DFT results

OH⁺ formation by elimination of neutral MgF from gas-phase MgF(OH)⁺ was studied in ωB97M-V//ωB97X-D3(BJ) (remark: not checked against measurements), where its dissociation energy at 0 K equals 6.81 eV.